* lanthanum copper silicide LaCu$_2$Si$_2$ in I4/mmm, No. 139: r2SCAN + SOC + Boltzmann transport (remark: the same calculation in r2SCAN missed its lab check) electron mean free path λ along a at 295 K, from the ρλ product and the phonon-limited resistivity 12.5 nm, electron mean free path λ along c at 295 K, from the ρλ product and the phonon-limited resistivity 11.0 nm, a-axis electron mean free path at 295 K (current-weighted average) 13.3 nm, current-weighted electron mean free path along the c axis at 295 K 12.0 nm